Calculated properties

Formula, Case, Functional, Remark, Result
"Mo(110), with half a layer of O in threefold hollows (2×1)", "C atom (in C4H10N; bonded to 3 H and C; C-C 1.52 Å) of reacted Hf(NEt2)4 (split into C12H30HfN3 (on O) and C4H10N (on Mo)), coverage 0.55 per nm²", r2SCAN+rVV10, other products may be lower, bond length C-H 1.09 Å; height above the adsorbate-free surface's top heavy atom 2.4 Å
"fluorinated wurtzite ZnO(10-10), with 11.9 F per nm²", "C atom (bonded to 3 H and N; one of 2 alike) of intact adsorbed SiMe3(NMe2), coverage 0.75 per nm²", r2SCAN+rVV10, "the surface is metastable, as it has a lower form; a bond of the surface opens", bond length C-H 1.09 Å; bond length C-N 1.49 Å; height above the adsorbate-free surface's top heavy atom 2.0 Å
clean W(110), "C atom (bonded to H and 2 C, and to 3 W of the surface) of intact adsorbed Pt(MeCp)Me3, coverage = 0.88/nm2", r2SCAN+rVV10, "partly dissociated, with a bond stretched by over 18%; at best metastable, as a reacted form is lower", bond length C-H 1.11 Å; shortest bond length C-C 1.49 Å; longest bond length C-C 1.55 Å; shortest bond length C-W (to the surface) 2.36 Å; longest bond length C-W (to the surface) 2.53 Å; height above the adsorbate-free surface's top heavy atom 1.8 Å
pristine Cu2O (111) facet, "C atom (in C5H8N2; bonded to H, C and N; one of 2 alike) of reacted 1,3-dimethylimidazol-2-ylidene (turned into C5H8N2O (with O from the slab, with no bond to the surface)), coverage = 0.81/nm2", r2SCAN+rVV10, "another termination may be more stable; the surface is metastable, as it has a lower form; includes a rearrangement of the slab; other products may be lower", bond length C-H 1.08 Å; bond length C-C 1.35 Å; bond length C-N 1.38 Å; height above the adsorbate-free surface's top heavy atom 3.1 Å
Si(100)-(2×1):H with H–Si–Si–H dimers, "C atom (in C7H9Mn; bonded to 3 H and C) of the adsorbed product of the step Si-H* + Mn(EtCp)2 → Si-Mn(EtCp)* + EtCpH, coverage = 0.85/nm2", r2SCAN+rVV10, the product may have lower forms, bond length C-H 1.09 Å; bond length C-C 1.53 Å; height above the adsorbate-free surface's top heavy atom 4.3 Å
"ZrO2(-111) (monoclinic, hydroxylated, bridging OH at 4.5 nm⁻²)", "C atom (bonded to 2 H, N and C; one of 4 alike) of intact adsorbed SiH2(NEt2)2, coverage = 0.75/nm2", r2SCAN+rVV10, a bond of the surface opens, bond length C-H 1.09 Å; bond length C-N 1.48 Å; bond length C-C 1.52 Å; height above the adsorbate-free surface's top heavy atom 1.5 Å
clean Ta(110), "C atom (in C6H14NSi; bonded to 3 H and C; one of 4 alike) of reacted SiH3(NiPr2) (split into C6H14NSi (on Ta) and 3 × H (on Ta)), coverage = 0.81/nm2", r2SCAN+rVV10, other products may be lower, bond length C-H 1.09 Å; bond length C-C 1.52 Å; height above the adsorbate-free surface's top heavy atom 4.8 Å
"(010)-oriented β-Ga2O3 with a hydroxylated surface (terminal OH: 5.8 × 10¹⁴ cm⁻², bridging OH: 5.8 × 10¹⁴ cm⁻²)", "C atom (in C3H9Si; bonded to 3 H and Si; one of 3 alike) of reacted SiMe3Cl (split into C3H9Si (on O) and Cl (on Ga)), coverage = 0.73/nm2", r2SCAN+rVV10, other products may be lower, bond length C-H 1.09 Å; bond length C-Si 1.85 Å; height above the adsorbate-free surface's top heavy atom 2.1 Å
"bare cubic TaN(100), distorted", "C atom (bonded to H and 2 C, and to Ta of the surface; C-C 1.52 Å, C-surface Ta 2.27 Å) of intact adsorbed Ru(EtCp)2, coverage 0.65 per nm²", r2SCAN+rVV10, "the thin slab distorts; the surface is metastable, as it has a lower form; a lower magnetic state wasn't used; partly dissociated, with a bond stretched by over 18%; a bond of the surface opens", bond length C-H 1.10 Å; height above the adsorbate-free surface's top heavy atom 1.6 Å
"Si0.5Ge0.5(100)-p(2×2) (clean, asymmetric-dimer model)", "C atom (in CH3; bonded to 3 H, and to Si of the surface) of reacted InMe3 (split into CH3In (on Ge and Si), CH3 (on Ge) and CH3 (on Si)), coverage = 0.82/nm2", r2SCAN+rVV10, one random arrangement of the alloy; other products may be lower, bond length C-H 1.09 Å; bond length C-Si (to the surface) 1.88 Å; height above the adsorbate-free surface's top heavy atom 1.3 Å
clean Co(0001), "C atom (in CH3; bonded to 3 H, and to 3 Co of the surface) of the adsorbed product of the step GaMe3 → GaMe2* + Me*, coverage = 1.19/nm2", r2SCAN+rVV10, the product may have lower forms, bond length C-H 1.11 Å; shortest bond length C-Co (to the surface) 2.16 Å; longest bond length C-Co (to the surface) 2.17 Å; height above the adsorbate-free surface's top heavy atom 1.7 Å
clean Al(111), "C atom (bonded to H, 2 C and Hf; one of 5 alike) of intact adsorbed HfCp(NMe2)3, coverage = 0.91/nm2", r2SCAN+rVV10, -, bond length C-H 1.08 Å; bond length C-C 1.42 Å; bond length C-Hf 2.50 Å; height above the adsorbate-free surface's top heavy atom 5.1 Å
amorphous SiO2 with 2.1 OSiMe3 and 2.1 OH per nm², "surface C atom (bonded to 3 H, and to C of the adsorbate; 0.2 Å above the adsorbate-free surface's top heavy atom) beside reacted MeCHO (turned into C3H7O (with CH3 from the slab, on Si)), coverage 0.69 per nm²", r2SCAN+rVV10, "one small patch, and a learned potential made the glass; the surface is metastable, as it has a lower form; other products may be lower", bond length C-H 1.09 Å; bond length C-C (to the adsorbate) 1.52 Å
amorphous Al2O3 with 7.2 F per nm², "C atom (bonded to H and 2 C, and to Al of the surface) of intact adsorbed MgCp2, coverage 0.90 per nm²", r2SCAN+rVV10, "one small patch, and a learned potential made the glass; the surface is metastable, as it has a lower form; partly dissociated, with a bond stretched by over 18%; a bond of the surface opens", bond length C-H 1.09 Å; shortest bond length C-C 1.43 Å; longest bond length C-C 1.45 Å; bond length C-Al (to the surface) 2.03 Å; height above the adsorbate-free surface's top heavy atom 0.7 Å
"bare Ge(100), with buckled dimers (p(2×2))", "C atom (in C6H18N3Zr; bonded to 3 H and N; C-N 1.47 Å) of the adsorbed product of the step Zr(NMe2)4 → Zr(NMe2)3* + NMe2*, coverage 0.78 per nm²", r2SCAN+rVV10, the product may have lower forms, bond length C-H 1.10 Å; height above the adsorbate-free surface's top heavy atom 1.1 Å
clean Pt(111), "C atom (in CH3In; bonded to 3 H and In) of reacted InMe3 (split into CH3In (on Pt) and 2 × CH3 (on Pt)), coverage = 0.94/nm2", r2SCAN+rVV10, other products may be lower, bond length C-H 1.09 Å; bond length C-In 2.14 Å; height above the adsorbate-free surface's top heavy atom 4.3 Å
pristine GaAs (110) facet, "C atom (bonded to 3 H and C; one of 2 alike) of intact adsorbed iPrOH, coverage = 0.74/nm2", r2SCAN+rVV10, -, bond length C-H 1.09 Å; bond length C-C 1.51 Å; height above the adsorbate-free surface's top heavy atom 3.2 Å
fluorinated monoclinic HfO2(-111) with a surface F density of 18.3 × 10¹⁴ cm⁻², "C atom (bonded to 3 H and Si; one of 3 alike) of intact adsorbed SiHMe3, coverage = 0.76/nm2", r2SCAN+rVV10, "the surface is metastable, as it has a lower form; a bond of the surface opens", bond length C-H 1.09 Å; bond length C-Si 1.85 Å; height above the adsorbate-free surface's top heavy atom 1.7 Å
bare (0001) β-Si3N4, "C atom (in C2H5; bonded to 3 H and C; one of 3 alike) of reacted AlEt3 (split into Al (on N) and 3 × C2H5 (on Si)), coverage = 0.67/nm2", r2SCAN+rVV10, "the surface is metastable, as it has a lower form; other products may be lower", bond length C-H 1.09 Å; bond length C-C 1.53 Å; height above the adsorbate-free surface's top heavy atom 2.0 Å
hydroxyl-terminated hexagonal La2O3(0001) with a surface OH density of 10.0 nm⁻², "C atom (bonded to 3 H and C; one of 2 alike) of intact adsorbed iPrOH, coverage = 0.83/nm2", r2SCAN+rVV10, "one of several forms of this termination; the surface is metastable, as it has a lower form", bond length C-H 1.09 Å; bond length C-C 1.52 Å; height above the adsorbate-free surface's top heavy atom 1.8 Å
"clean (010) face of orthorhombic NiSi (Pnma, shortest axis b)", "C atom (bonded to 3 H and O; one of 4 alike) of intact adsorbed Ti(OMe)4, coverage = 0.89/nm2", r2SCAN+rVV10, "the thin slab distorts; the surface is metastable, as it has a lower form; partly dissociated, with a bond stretched by over 18%", bond length C-H 1.09 Å; bond length C-O 1.43 Å; height above the adsorbate-free surface's top heavy atom 2.7 Å
"AlN(0001), with three F for every four top Al atoms", "C atom (bonded to 3 H and Al) of intact adsorbed AlMe2Cl, coverage 1.00 per nm²", r2SCAN+rVV10, "the slab has an unscreened polarization field; at best metastable, as a reacted form is lower; a bond of the surface opens", bond length C-H 1.09 Å; bond length C-Al 1.91 Å; height above the adsorbate-free surface's top heavy atom 2.8 Å
pristine GaN (10-10) facet, "C atom (in C4H10AlO; bonded to 3 H and C; one of 2 alike) of reacted AlMe2(OiPr) (split into C4H10AlO (on Ga and N) and CH3 (on Ga)), coverage = 1.01/nm2", r2SCAN+rVV10, other products may be lower, bond length C-H 1.09 Å; bond length C-C 1.51 Å; height above the adsorbate-free surface's top heavy atom 3.1 Å
bare Rh(111), "C atom (in CH3; bonded to 3 H, and to 3 Rh of the surface) of the adsorbed product of the step NMe2* → NMe* + CH3* (earlier: NMe2 is adsorbed alone), coverage 1.01 per nm²", r2SCAN+rVV10, the product may have lower forms, bond length C-H 1.11 Å; shortest bond length C-Rh (to the surface) 2.24 Å; longest bond length C-Rh (to the surface) 2.28 Å; height above the adsorbate-free surface's top heavy atom 1.7 Å